* methyl-functionalized amorphous SiO₂ (model of SiOCH) with 2.8 Si-CH₃/nm² and 1.4 OH/nm², reaction O-[C4H12NSi]* + Ta(NMe2)5 → O-Ta(NMe2)4* + [C4H12NSi]NMe2 (Ta(NMe2)5 = pentakis(dimethylamido)tantalum) at a full inhibitor layer of bis(dimethylamino)dimethylsilane (bound by SiMe2(NMe2)2 + H* → SiC4H12N* + C2H7N; 0.7 per nm²), 1.45 nm² cell, gas at 10 Pa: transition-state theory on r²SCAN+rVV10 (remark: not checked against measurements; a higher saddle may lie on the way; from a constrained structure, not a true saddle; one patch of a glass that a learned potential made; the slab may have a lower form; with estimated vibrations) log10 of the net rate per site in s⁻¹, ignoring competing reactions (150 °C) -30.4, log10 of the net rate per site in s⁻¹, ignoring competing reactions (250 °C) -25.0, log10 of the net rate per site in s⁻¹, ignoring competing reactions (350 °C) -21.2
* amorphous Si₃N₄ surface with 4.3 NH₂ nm⁻² and 4.3 NH nm⁻², reaction [C6H4N3]* + Mo(CO)6 → [C6H4N3]Mo(CO)5* + CO at a full inhibitor layer of benzotriazole (bound by benzotriazole + NH2* → C6H4N3* + NH3; 3.4 per nm²), 1.16 nm² cell, gas at 10 Pa: transition-state theory on rev-vdW-DF2//r²SCAN+rVV10 (remark: not checked against measurements; its edge-sharing tetrahedra may be unusually reactive; one patch of a glass that a learned potential made; other bonds change too; the slab has a lower form; with estimated vibrations) log10 of the net rate per site in s⁻¹, ignoring competing reactions (150 °C) -16.7, log10 of the net rate per site in s⁻¹, ignoring competing reactions (250 °C) -13.5, log10 of the net rate per site in s⁻¹, ignoring competing reactions (350 °C) -11.4